Q: What does LAK on r²SCAN geometries give for an O atom (neighbours Zn at 1.88 Å (which has 3 O), Zn at 1.94 Å (3 O), Zn at 1.94 Å (4 O), Zn at 2.07 Å (5 O); 2.75 Å from the defect) at an O vacancy holding one H (charge +1; as H on metal; the missing O was bonded to 2 In and 1 Zn; nearest metals Zn at 1.8 Å, In at 2.1 Å, Zn at 2.7 Å, In at 2.7 Å and Zn at 2.9 Å) in non-crystalline In-Zn oxide of metal composition In:Zn = 1:3 (remark: such values missed their lab check; a learned potential made the glass; includes a lasting rearrangement of the glass)?
A: The quadrupole coupling C_Q of ¹⁷O is 2.91 MHz and the field-gradient asymmetry η is 0.52.

Q: What does DFT (r2SCAN) give for an O atom (bonded to 3 In and 1 Zn at 1.94 to 2.27 Å) in amorphous mixed oxide of indium, gallium and zinc in the atomic proportions 4:1:1 (defect-free, quenched sample 4) (remark: such values missed their lab check; a learned potential made the glass)?
A: The quadrupole coupling C_Q of ¹⁷O is 2.26 MHz and the field-gradient asymmetry η is 0.84.

Q: What does HSE06 on r²SCAN geometries give for an O atom (bonded to 1 In, 1 Ga and 2 Zn; 3.67 Å from the defect) at interstitial H (charge -1; as a hydroxyl; nearest metals Ga at 2.3 Å, Zn at 2.6 Å, Ga at 2.7 Å, Zn at 2.9 Å and Zn at 3.3 Å) in amorphous In-Ga-Zn oxide (In:Ga:Zn = 1:3:2) (remark: such values missed their lab check; a learned potential made the glass; metals trap two of the electrons, and in HSE06 such forms are almost never as stable as charge +1)?
A: The quadrupole coupling C_Q of ¹⁷O is -2.80 MHz.

Task: estimate the LAK on r²SCAN geometries result for an O atom (bonded to 1 In, 1 Ga and 1 Zn; to 2 In and 1 Ga without the defect; 3.34 Å from the defect) at an O vacancy (charge 0; the missing O was bonded to 3 In and 1 Ga; nearest metals In at 1.6 Å, In at 2.2 Å, In at 2.5 Å, Ga at 2.6 Å and Zn at 3.4 Å) in reduced-density amorphous InGaZnO4 (ρ = 4.75 g cm⁻³) (remark: such values missed their lab check; a learned potential made the glass).
Answer: quadrupole coupling C_Q of ¹⁷O 4.15 MHz

Task: estimate the LAK on r²SCAN geometries result for an O atom (bonded to 2 Ga and 1 Zn; 3.26 Å from the defect) (the higher in coupling of 2 such) at an O vacancy (charge +2; the missing O was bonded to 3 Ga; nearest metals Ga at 2.4 Å, Ga at 2.5 Å, Ga at 2.6 Å, Ga at 2.8 Å and Zn at 3.0 Å) in amorphous Ga-Zn oxide (Ga:Zn = 2:1) (remark: such values missed their lab check; a learned potential made the glass; includes a lasting rearrangement of the glass).
Answer: quadrupole coupling C_Q of ¹⁷O 4.04 MHz

Q: What does DFT (r2SCAN) give for an O atom (bonded to 1 In, 1 Ga and 1 Zn; 2.93 Å from the defect) at interstitial H (charge -1; as H on metal; nearest metals In at 1.9 Å, In at 1.9 Å, In at 2.9 Å, Zn at 3.3 Å and Ga at 3.4 Å) in amorphous mixed oxide of indium, gallium and zinc in the atomic proportions 2:1:1 (remark: such values missed their lab check; a learned potential made the glass; usually not the lowest form at this charge)?
A: The quadrupole coupling C_Q of ¹⁷O is 4.91 MHz and the field-gradient asymmetry η is 0.31.

Q: What does LAK on r²SCAN geometries give for an O atom (bonded to 1 Ga and 3 Zn at 1.85 to 2.03 Å) in amorphous mixed oxide of indium, gallium and zinc in the atomic proportions 1:1:4 (defect-free, quenched sample 4) (remark: such values missed their lab check; a learned potential made the glass)?
A: The quadrupole coupling C_Q of ¹⁷O is -3.18 MHz.

Q: What does DFT (r2SCAN) give for an O atom (bonded to 3 Ga; 2.72 Å from the defect) at an O vacancy holding two H (charge 0; as two H on metals; the missing O was bonded to 1 In and 2 Ga; nearest metals Ga at 1.9 Å, Ga at 2.0 Å, In at 2.2 Å, In at 3.2 Å and Ga at 3.2 Å) in non-crystalline In-Ga oxide of metal composition In:Ga = 1:1 (remark: such values missed their lab check; a learned potential made the glass)?
A: The quadrupole coupling C_Q of ¹⁷O is 4.25 MHz and the field-gradient asymmetry η is 0.50.

Task: estimate the DFT (r2SCAN) result for an O atom (bonded to 1 In and 2 Ga at 1.85 to 2.08 Å) in amorphous mixed oxide of indium, gallium and zinc in the atomic proportions 4:2:3 (defect-free, quenched sample 1) (remark: such values missed their lab check; a learned potential made the glass).
Answer: quadrupole coupling C_Q of ¹⁷O 5.62 MHz and field-gradient asymmetry η 0.06

Task: estimate the HSE06 on r²SCAN geometries result for an O atom (bonded to 3 In; 3.10 Å from the defect) at interstitial H (charge +1; as a hydroxyl; nearest metals Ga at 2.3 Å, Ga at 2.4 Å, Ga at 2.6 Å, Zn at 2.7 Å and In at 2.7 Å) in amorphous mixed oxide of indium, gallium and zinc in the atomic proportions 2:2:1 (remark: such values missed their lab check; a learned potential made the glass).
Answer: quadrupole coupling C_Q of ¹⁷O 5.31 MHz

Q: What does LAK on r²SCAN geometries give for an O atom (bonded to 4 In; 2.52 Å from the defect) at an O vacancy holding two H (charge 0; as two H on metals; the missing O was bonded to 3 In; nearest metals In at 2.0 Å, In at 2.1 Å, In at 2.3 Å, In at 2.8 Å and In at 3.3 Å) in non-crystalline In-Zn oxide of metal composition In:Zn = 5:1 (remark: such values missed their lab check; a learned potential made the glass)?
A: The quadrupole coupling C_Q of ¹⁷O is 1.80 MHz.

Task: estimate the DFT (r2SCAN) result for an O atom (bonded to 2 In and 2 Zn at 1.89 to 2.32 Å) in amorphous In-Ga-Zn oxide (In:Ga:Zn = 5:1:3) (defect-free, quenched sample 3) (remark: such values missed their lab check; a learned potential made the glass).
Answer: quadrupole coupling C_Q of ¹⁷O 0.64 MHz and field-gradient asymmetry η 0.62

Task: estimate the DFT (r2SCAN) result for an O atom (bonded to 3 Ga; 3.29 Å from the defect) at an O vacancy holding one H (charge -1; as H on metal; the missing O was bonded to 2 Ga and 1 Zn; nearest metals Ga at 1.2 Å, Ga at 1.8 Å, Zn at 2.5 Å, Ga at 3.3 Å and Ga at 3.3 Å) in non-crystalline Ga-Zn oxide of metal composition Ga:Zn = 5:1 (remark: such values missed their lab check; a learned potential made the glass; metals trap two of the electrons, and in HSE06 such forms are almost never as stable as charge +1).
Answer: quadrupole coupling C_Q of ¹⁷O 4.96 MHz and field-gradient asymmetry η 0.48

Q: What does HSE06 on r²SCAN geometries give for an O atom (bonded to 2 In, 1 Ga and 1 Zn; 2.58 Å from the defect) at an O vacancy (charge 0; the missing O was bonded to 1 In, 1 Ga and 2 Zn; nearest metals Zn at 1.6 Å, In at 1.9 Å, Zn at 2.3 Å, Ga at 2.5 Å and Zn at 3.2 Å) in amorphous mixed oxide of indium, gallium and zinc in the atomic proportions 1:1:2 (remark: such values missed their lab check; a learned potential made the glass; it may ionize in a larger cell; includes a lasting rearrangement of the glass)?
A: The quadrupole coupling C_Q of ¹⁷O is -3.30 MHz.

Task: estimate the DFT (r2SCAN) result for an O atom (bonded to 2 Ga and 2 Zn; 2.66 Å from the defect) at an O vacancy holding one H (charge -1; as H on metal; the missing O was bonded to 1 In, 1 Ga and 2 Zn; nearest metals Ga at 1.9 Å, Zn at 2.0 Å, Zn at 2.3 Å, In at 2.9 Å and Zn at 3.5 Å) in amorphous In-Ga-Zn oxide (In:Ga:Zn = 1:3:6) (remark: such values missed their lab check; a learned potential made the glass; it may ionize in a larger cell; metals trap two of the electrons, and in HSE06 such forms are almost never as stable as charge +1).
Answer: quadrupole coupling C_Q of ¹⁷O -2.99 MHz and field-gradient asymmetry η 0.78

Q: What does r²SCAN with semicore states give for an O atom (bonded to 3 Ga at 1.85 to 1.94 Å) in amorphous mixed oxide of indium, gallium and zinc in the atomic proportions 1:4:1 (defect-free, quenched sample 2) (remark: such values missed their lab check; a learned potential made the glass)?
A: The quadrupole coupling C_Q of ¹⁷O is 5.58 MHz.

Task: estimate the DFT (r2SCAN) result for an O atom (neighbours Ga at 1.82 Å (which has 5 O), In at 2.04 Å (5 O), In at 2.12 Å (6 O); 2.85 Å from the defect) at interstitial H (charge -1; as H on metal; nearest metals In at 2.0 Å, In at 2.0 Å, In at 2.8 Å, In at 2.9 Å and In at 3.0 Å) in amorphous In-Ga-Zn oxide (In:Ga:Zn = 3:1:1) (remark: such values missed their lab check; a learned potential made the glass; usually not the lowest form at this charge; includes a lasting rearrangement of the glass; the sign means little, as η is near 1).
Answer: quadrupole coupling C_Q of ¹⁷O 4.59 MHz and field-gradient asymmetry η 0.91

Task: estimate the HSE06 on r²SCAN geometries result for an O atom (bonded to 4 In; 3.73 Å from the defect) at an O vacancy (charge +2; the missing O was bonded to 3 In; nearest metals In at 2.3 Å, In at 2.3 Å, In at 2.5 Å, In at 3.1 Å and In at 3.2 Å) in amorphous mixed oxide of indium, gallium and zinc in the atomic proportions 10:1:1 (remark: such values missed their lab check; a learned potential made the glass).
Answer: quadrupole coupling C_Q of ¹⁷O -2.64 MHz

Q: What does DFT (r2SCAN) give for an O atom (bonded to 2 Ga and 1 Zn; 2.87 Å from the defect) at interstitial H (charge -1; as a hydroxyl; nearest metals Zn at 2.5 Å, Zn at 2.5 Å, Zn at 2.5 Å, Ga at 3.2 Å and Ga at 3.2 Å) in amorphous mixed oxide of indium, gallium and zinc in the atomic proportions 1:2:1 (remark: such values missed their lab check; a learned potential made the glass; metals trap two of the electrons, and in HSE06 such forms are almost never as stable as charge +1; includes a lasting rearrangement of the glass)?
A: The quadrupole coupling C_Q of ¹⁷O is 5.01 MHz and the field-gradient asymmetry η is 0.51.

Task: estimate the HSE06 on r²SCAN geometries result for an O atom (bonded to 4 In at 2.10 to 2.26 Å) in amorphous-phase In2O3 (defect-free, quenched sample 2) (remark: such values missed their lab check; a learned potential made the glass).
Answer: quadrupole coupling C_Q of ¹⁷O -2.33 MHz

Q: What does HSE06 on r²SCAN geometries give for an O atom (bonded to 1 In and 2 Ga at 1.83 to 2.14 Å) in non-crystalline In-Ga oxide of metal composition In:Ga = 3:1 (defect-free, quenched sample 4) (remark: such values missed their lab check; a learned potential made the glass)?
A: The quadrupole coupling C_Q of ¹⁷O is 5.33 MHz.

Task: estimate the HSE06 on r²SCAN geometries result for an O atom (bonded to 1 In and 2 Zn; 2.69 Å from the defect) at interstitial H (charge -1; as a hydroxyl; nearest metals Zn at 2.3 Å, Zn at 2.6 Å, Zn at 2.6 Å, Zn at 2.6 Å and Zn at 2.7 Å) in non-crystalline In-Zn oxide of metal composition In:Zn = 1:2 (remark: such values missed their lab check; a learned potential made the glass; it may ionize in a larger cell; metals trap two of the electrons, and in HSE06 such forms are almost never as stable as charge +1).
Answer: quadrupole coupling C_Q of ¹⁷O 3.87 MHz

Q: What does HSE06 on r²SCAN geometries give for an O atom (bonded to 1 In and 3 Zn; 2.45 Å from the defect) at an O vacancy (charge +2; the missing O was bonded to 1 Ga and 3 Zn; nearest metals Ga at 2.1 Å, Zn at 2.2 Å, Zn at 2.3 Å, Zn at 2.7 Å and Zn at 3.2 Å) in amorphous mixed oxide of indium, gallium and zinc in the atomic proportions 2:1:2 (remark: such values missed their lab check; a learned potential made the glass; includes a lasting rearrangement of the glass)?
A: The quadrupole coupling C_Q of ¹⁷O is -1.84 MHz.

Task: estimate the DFT (r2SCAN) result for an O atom (bonded to 1 In and 3 Zn at 1.96 to 2.17 Å) in non-crystalline In-Zn oxide of metal composition In:Zn = 1:1 (defect-free, quenched sample 2) (remark: such values missed their lab check; a learned potential made the glass; the sign means little, as η is near 1).
Answer: quadrupole coupling C_Q of ¹⁷O 2.16 MHz and field-gradient asymmetry η 0.99